Calculated properties

compound; case; functional; remark; isotropic part of the ²⁹Si hyperfine tensor [MHz]; axial spin-dipolar term b of the ²⁹Si A-tensor (A∥ = a_iso + 2b) [MHz]
4H-carborundum; Si-site Fe, 4H polytype, charge +1, spin 3/2, on the hexagonal site of Si, about C3v symmetry, nucleus: Si with 4 C at 1.87 to 1.89 Å, 3.13 Å from the atom with the most spin, mean of 3 alike; DD-PBE0 on HSE06 geometries; "the ground state is unsure; the isotropic part lacks core polarization"; -11.5; -1.30